Si0.5Ge0.5(100)-(2×1), with one F on each dimer atom, etch step (*Si)2GeF2 + F2(g) → (*Si)GeF3 + *SiF (F2 breaking the Ge-Si back bond; once the site has reacted with 1 F2), at a site where one Ge atom starts bonded to F at 1.72, F at 1.77, Si at 2.39, Si at 2.40 Å, 1.22 nm² cell | r2SCAN+rVV10 (remark: one random arrangement of the alloy) | zero-point correction to the reaction energy (from the separated reactants to the product): 0.07 eV
elementary step CH3C(C)N* + * → CH2C(C)N* + H* on Al3Ta(110) with Al termination | harmonic transition-state theory on optB88-vdW//rev-vdW-DF2 (remark: the same calculation in rev-vdW-DF2 missed its lab check on barriers) | log10 of the forward rate constant in s⁻¹ (200 °C): -1.5 | log10 of the forward rate constant in s⁻¹ (300 °C): 0.9 | log10 of the forward rate constant in s⁻¹ (400 °C): 2.6 | log10 of the backward rate constant in s⁻¹ (300 °C, per site at unit coverages): 7.6
amorphous SiO2 film surface with an areal OH density of 4.1/nm², reaction O-H* + Si(nPr)(OMe)3 → O-Si(nPr)(OMe)2* + MeOH (Si(nPr)(OMe)3 = trimethoxy(propyl)silane), 1.45 nm² cell | rev-vdW-DF2//r2SCAN+rVV10 (remark: r2SCAN+rVV10 missed its lab check on barriers; one patch of a glass that a learned potential made; the slab has a lower form) | activation barrier (from the adsorbed state): 1.32 eV | transition-state energy (relative to the separated reactants): -0.04 eV
surface dissociation step C2H4(ad) → 2 CH2(ad) on cobalt(0001) | RPBE//rev-vdW-DF2 (remark: not checked against measurements) | reaction energy (each species adsorbed separately): 0.69 eV
La-doped, O-deficient anatase TiO2 (2 La_Ti + 1 V_O in 8 f.u.), lowest arrangement found, stress-free, space group P1 | r2SCAN+rVV10 (remark: not checked against measurements; the anatase cell is probably only metastable; the anatase cell is partly reconstructed) | mean bond length of Ti: 1.880 Å | effective coordination number of Ti: 4.7 | mean bond length of La: 2.434 Å | effective coordination number of La: 6.3
the reactant complex of the gas-phase ligand exchange InCl3 + Al(C2H5)3 → In(C2H5)Cl2 + Al(C2H5)2Cl, singlet | ωB97X-D3(BJ) | In-Cl distance (bond that the reaction breaks): 2.35 Å | In-Cl Mayer bond order (bond that the reaction breaks): 0.78 | Al-C distance (bond that the reaction breaks): 1.99 Å | Al-C Mayer bond order (bond that the reaction breaks): 0.95 | In-C distance (bond that the reaction forms): 3.60 Å | In-C Mayer bond order (bond that the reaction forms): 0.00
polar orthorhombic (Pca21) HfO2 with Ca on 6.25% of the cation sites and compensating vacancies on 3.12% of the O sites, (001) film at -2% biaxial strain, one quasi-random Hf30Ca2O62 cell, single domain, axis 1 the long one and 3 along the polarization as counted from fluorite | r2SCAN+rVV10 (remark: not checked against measurements) | elastic constant C11: 426 GPa | elastic constant C22: 383 GPa | elastic constant C33: 415 GPa | elastic constant C23: 148 GPa | elastic constant C13: 144 GPa | elastic constant C12: 194 GPa
Pbcn-phase HfO2 with Lu and Ta substituting 12.5% and 12.5% of the cations, respectively, stress-free, one quasi-random Hf24Lu4Ta4O64 cell | r2SCAN+rVV10 | effective coordination number of O: 2.8 | mean bond length of O: 2.073 Å
MFM capacitor at V = 0 (film: Pca21 Hf0.5Zr0.5O2 (111), both electrodes: Ru (0001)), 6 cation planes thick, ordered alloy, hcp Ru strained to fit the film, abrupt single-domain model, polarization counted from cubic fluorite, with La in place of all the outermost cations and 1/2 O removed for each outermost cation at its top interface, polarized toward the top interface | LDA on r2SCAN+rVV10 geometries (remark: not checked against measurements) | shift of the top interface's electron barrier from the stoichiometric interface's: 0.17 eV
C54 titanium digermanide, with a the shortest axis and c the longest | TASK (remark: not checked against measurements) | Fermi surface area summed over both spins: 21.3 Å⁻² | mean Fermi velocity: 7.90 ×10⁵ m/s | density of states at the Fermi level: 0.298 states/(eV atom)
loss of one H atom from adsorbed CH3CNCH2 to the surface, forming CH2CNCH2* and H*, on Al-terminated CuAl2(001) (θ phase) | r2SCAN+rVV10//rev-vdW-DF2 (remark: the same calculation in rev-vdW-DF2 missed its lab check) | activation barrier from the adsorbed reactant: 1.34 eV
vacancy-compensated Sr-doped ZrO2 in the antipolar Pbca structure, 3.12% Sr on cation sites, 1.56% V_O on O sites, stress-free, one quasi-random Zr31SrO63 cell | PBEsol (remark: not checked against measurements) | energy relative to the polar Pca21 phase: -10.6 meV per formula unit